Aurivillius-phase SrBi₂Ta₂O₉ (Cmc2₁, #36), Cu-on-Bi substitution by DFT-HSE06 (remark: a charge may not be stable; this method missed its lab check on levels) → zero-phonon line for electron capture in charge state 0 2.64 eV, Franck–Condon shift for electron capture at charge 0 1.23 eV, average phonon energy for electron capture in charge state 0 68 meV, lower-bound Huang-Rhys factor for capture of an electron by the defect with charge 0 18.1, classical activation energy for non-radiative electron capture by a centre of charge 0 0.41 eV, free-to-bound emission peak (radiative electron capture, initial q = 0) 1.41 eV
monoclinic HfO₂, Sr-on-Hf substitution, charge -1, spin 1/2, about C1 symmetry, nucleus: Hf with 7 O at 1.97 to 2.30 Å, 2.09 Å from the atom with the most spin by DFT-HSE06 (remark: this charge is never the stable one; the isotropic part lacks core polarization) → smallest-magnitude principal value of the ¹⁷⁷Hf hyperfine tensor -21.0 MHz, principal component of A(¹⁷⁷Hf) with the second-largest magnitude -22.8 MHz, ¹⁷⁷Hf principal hyperfine coupling constant (largest in magnitude) -25.1 MHz
Zn₂SnO₄ (P4₁22, #91), Gd-on-Sn substitution by DFT-HSE06 (remark: not checked against measurements) → most positive thermodynamically stable charge state 1 e, minimum stable charge q_min -1 e
amorphous Ga-Zn-O with Ga:Zn = 1:5, Zn atom (bonded to 4 O; 3.39 Å from the defect) at interstitial H (charge -1; as a hydroxyl; nearest metals Zn at 2.4 Å, Zn at 2.5 Å, Zn at 2.5 Å, Zn at 2.8 Å and Zn at 3.1 Å) by HSE06 on r2SCAN geometries (remark: such values missed their lab check; a learned potential made the glass; it may ionize in a larger cell; metals trap two of the electrons, and in HSE06 such forms are almost never as stable as charge +1) → ⁶⁷Zn quadrupole coupling C_Q (eQV_zz/h) -18.3 MHz
amorphous In-Zn-O with In:Zn = 1:5, O atom (neighbours Zn at 1.91 Å (which has 4 O), Zn at 1.96 Å (3 O), Zn at 2.03 Å (4 O), In at 2.16 Å (5 O); 2.51 Å from the defect) at an O vacancy (charge 0; the missing O was bonded to 1 In and 3 Zn; nearest metals Zn at 1.7 Å, Zn at 1.7 Å, Zn at 1.7 Å, In at 2.5 Å and In at 3.4 Å), spectrum broadened by 1 eV, photon energies calibrated using the experimental ZnO peak by LAK with a full core hole on r2SCAN geometries (remark: such values missed their lab check; a learned potential made the glass) → O K-edge absorption threshold (taken at a cross-section of 0.25 Mb) 531.83 eV, normalized first moment of the O K-edge XAS spectrum over 528–548 eV 538.52 eV, O K-edge NEXAFS peak position (1st of 2) 535.3 eV, O K-edge NEXAFS peak energy (2nd peak out of 2) 537.8 eV
initially bare m-WO₃(001) after adsorption of 2.8 HF/nm², removal of one surface atom as WO2F2(g), 1.08 nm² slab cell by rev-vdW-DF2//r2SCAN+rVV10 (remark: not checked against measurements; an upper bound) → removal energy at the easiest site found, with any ligands taken from the surface 3.62 eV
alpha-Al₂O₃ (R3̄c, #167), pair made of a Si-on-Al substitution and a Si-on-Al substitution, charge -1, spin 1/2, about C3 symmetry, nucleus: Si with 3 O at 1.63 Å and 1 Si at 2.15 Å, part of the defect, 2.15 Å from the atom with the most spin by DFT-HSE06 (remark: this charge is never the stable one; the isotropic part lacks core polarization) → eigenvalue of A(²⁹Si) closest to zero -6.29 MHz, ²⁹Si A-tensor principal component of second-largest magnitude -6.29 MHz, largest-magnitude principal component of A(²⁹Si) -9.81 MHz
reaction Al(CH3CH(CH2)CH3)3I* → Al(CH3CH(CH2)CH3)3* + I* on Al/Cu-terminated θ-CuAl2(101) by harmonic transition-state theory on rev-vdW-DF2 (remark: this method missed its lab check on barriers; no saddle was found on the path) → log10 of the forward rate constant in s⁻¹ at 200 °C 12.3, log10 of the forward rate constant in s⁻¹ at 300 °C 12.6, log10 of the forward rate constant in s⁻¹ at 400 °C 12.9, log10 of the site-normalized backward rate constant in s⁻¹ at unit coverages, 300 °C 9.5
Si at the Σ3 [11̄0] symmetric tilt grain boundary with (111) boundary plane in bcc W, at interstitial sites, 5.75 atoms nm⁻² of solute by LAK + Landauer transport (remark: the same calculation in r2SCAN missed its lab check on pure metals' clean boundaries; the solute changed the boundary's structure; may not be converged) → RA_doped − RA_clean 0.59 fΩ m², Sharvin-corrected specific resistance 2.27 fΩ m², mean electron reflectance 62.5 %, Landauer conductance divided by cross-sectional area 0.2760 ×10¹⁵ S/m²
diamond-cubic Ge, Ag substitutional, at the measured lattice, charge -2, spin 1/2, about Cs symmetry, nucleus: Ag with 4 Ge at 2.43 to 2.48 Å, part of the defect, 2.48 Å from the atom with the most spin by r2SCAN on HSE06 geometries (remark: probably depends on the cell's size; sensitive to the k-mesh) → site spin magnetisation (Voronoi-cell integration) 0.133 electrons
gaseous GaCl2(OiPr), name: dichloro(isopropoxo)gallium by G0W0@ωB97X-D3(BJ)//ωB97X-D3(BJ) (remark: not checked against measurements) → IE of occupied level 20, numbered from the top with degenerate levels merged 27.5 eV, IE of occupied level 21, numbered from the top with degenerate levels merged 27.8 eV, IE of occupied level 22, numbered from the top with degenerate levels merged 27.9 eV, IE of occupied level 23, numbered from the top with degenerate levels merged 31.0 eV
gaseous AsH2, name: arsenic dihydride by binary-encounter-Bethe (BEB) theory on G0W0 levels//ωB97X-D3(BJ) (remark: not checked against measurements) → total electron ionization cross section at 70 eV 5.07 Å², total electron ionization cross section at 100 eV 4.62 Å², total electron ionization cross section at 200 eV 3.33 Å², total electron ionization cross section at 500 eV 1.81 Å², total electron ionization cross section at 1000 eV 1.07 Å²